First-principles data

[r²SCAN+rVV10] bare GaN(10-10) surface, surface N atom (bonded to 3 Ga, and to Si of the adsorbate; 0.1 Å above the adsorbate-free surface's top heavy atom) beside reacted SiH2Cl2 (split into ClH2Si (on Ga and N) and Cl (on Ga)), adsorbate coverage of 1.01 per nm² (remark: other products may be lower): shortest bond length N-Ga = 1.99 Å, longest bond length N-Ga = 2.00 Å, bond length N-Si (to the adsorbate) = 1.74 Å
[HSE06 on r²SCAN geometries] a-In–Ga–Zn–O with cation ratio In:Ga:Zn = 1:1:2, Ga atom (bonded to 4 O; 3.52 Å from the defect) at interstitial H (charge -1; as H on metal; nearest metals Zn at 1.7 Å, Ga at 1.7 Å, Zn at 2.9 Å, Zn at 3.0 Å and In at 3.3 Å) (remark: such values missed their lab check; a learned potential made the glass; usually not the lowest form at this charge; includes a lasting rearrangement of the glass): quadrupole coupling C_Q of ⁷¹Ga = 8.1 MHz
[harmonic transition-state theory on optB88-vdW//rev-vdW-DF2] reaction Mo((CH3)3CN)2* → Mo(CH3C(CH2)(CH3)N)((CH3)3CN)* + H* on Mo(111) (remark: the same calculation in rev-vdW-DF2 missed its lab check on barriers): log10 of the forward rate constant in s⁻¹ (200 °C) = 6.0, log10 of the forward rate constant in s⁻¹ (300 °C) = 7.2, log10 of the forward rate constant in s⁻¹ (400 °C) = 8.1, log10 of the backward rate constant in s⁻¹ (300 °C, per site at unit coverages) = 4.9
[rev-vdW-DF2] elementary step NiCl₂* + * → NiCl* + Cl* on NiSi₂(111) with Si termination (remark: it probably has a faster way to split): Ni-Cl distance in the transition state (breaking bond) = 3.60 Å, magnitude of the transition state's imaginary frequency (rigid slab) = 38 cm-1, net Bader charge on the adsorbate in the transition state = -1.26 e, zero-point correction to the forward barrier = 0.00 eV
[transition-state theory on PBEsol] lone Cu adatom on the Sb-alloyed Ru(0001) surface, with Sb in 25% of top-layer sites (remark: not checked against measurements; the added element's arrangement is assumed): rate per path of hopping in the easiest direction (25 °C) = 400 s⁻¹, rate per path of hopping in the easiest direction (100 °C) = 37000 s⁻¹, rate per path of hopping in the easiest direction (250 °C) = 6.5e+06 s⁻¹, rate per path of hopping in the easiest direction (400 °C) = 1.1e+08 s⁻¹
[RPBE on r²SCAN geometries] clean (100) surface of tungsten, recoil ejection of W from the surface, kick along the outward normal to the W atom, which has 9 W-W bonds to the surface and is outermost, 0.80 nm² cell at 0 K (remark: the same calculation in r2SCAN missed its lab check on differences between elements' cohesive energies; the free atom's calculated spin isn't the real one's): frozen-atom removal energy (to take neutral W far away with every atom frozen) = 7.39 eV
[RPBE//rev-vdW-DF2] CO adsorbed on Si-terminated C49-TiSi2(021) (axes a < c < b) (remark: the same calculation in rev-vdW-DF2 missed its lab check on binding energies): harmonic free energy of adsorption at 10 Pa (200 °C) = 0.46 eV, harmonic free energy of adsorption at 10 Pa (300 °C) = 0.69 eV, harmonic free energy of adsorption at 10 Pa (400 °C) = 0.92 eV
[PBEsol with spin–orbit coupling + Boltzmann transport] fcc Ir(111) with one adsorbed Ru atom per cell, 102 Å² surface cell (remark: the same calculation in r2SCAN missed its lab check): diffuseness 1 - p of electron scattering (share of drift momentum lost, 0 if specular) = 0.747, added resistivity times thickness per surface of a thick film = 4.66 μΩ cm nm, diffuse-scattering cross-section per defect = 25.9 Å², rise in resistivity times thickness over the clean surface's, scaled to one defect per nm² = 1.61 μΩ cm nm